Calculated properties

With PBEsol, we obtain for the Rh-Pt compound RhPt$_{5}$ [Cmmm, #65] (+3% biaxial strain in the (010) plane, other dimensions held) a lowest optical phonon at the zone centre (negative if imaginary) of 95.45 cm⁻¹.